compound, symmetry, case, theory, specific surface energy [J/m2]
InScAl2O6, P2_1/c, "(010) surface, 5.1 Å thick film", r²SCAN+rVV10, 1.26